First-principles data

- C-for-Si substitution at the (110) twin boundary of MnP-structure NiSi, 1.47 solute atoms per nm²: LAK + Landauer transport (remark: the same calculation in r2SCAN missed its lab check on pure metals' clean boundaries) excess specific resistance relative to the clean boundary 0.38 fΩ m², RA product 1.57 fΩ m², average reflection probability R 48.4 %, specific Landauer conductance (per unit area) 0.3092 ×10¹⁵ S/m²